Crystal & Symmetry & System & Functional & Result \\
\hline
SrSnO3 & Imma & - & DFT (PBE) & maximum first-shell bond length around oxygen 2.093 Å \\
VO$_2$(B) & C2/m & +1% biaxial strain parallel to (100) & DFT (PBE) & maximum first-shell bond length around oxygen 2.079 Å; lattice strain Δd/d$_0$ of the (100) planes -1.107 % \\
SiO$_2$ & C2/c & +3% [001] uniaxial strain & DFT (PBE) & maximum first-shell bond length around oxygen 1.627 Å \\
NiSnNb$_2$O$_8$ & C2/m & +1% biaxial strain parallel to (001) & DFT (PBE) & maximum first-shell bond length around oxygen 2.157 Å; lattice strain Δd/d$_0$ of the (001) planes -0.646 % \\
Ba$_3$Al$_2$TiO$_8$ & Cm & +1% biaxial strain parallel to (001) & DFT (PBEsol) & maximum first-shell bond length around oxygen 2.059 Å; lattice strain Δd/d$_0$ of the (001) planes -1.050 % \\
LiCo$_2$O$_4$ & P2/m & +1.5% [010] uniaxial strain & DFT (PBE) & maximum first-shell bond length around oxygen 2.164 Å; mean strain normal to the load axis -0.412 % \\
Ge3SiO8 & Cmmm & +1% biaxial strain in the (100) plane & DFT (PBE) & maximum first-shell bond length around oxygen 1.975 Å; lattice strain Δd/d$_0$ of the (100) planes -0.322 % \\
KLaTi$_2$O$_6$ & Amm2 & at 8 GPa & DFT (PBE) & maximum first-shell bond length around oxygen 2.005 Å; dilatation ΔV/V -4.772 % \\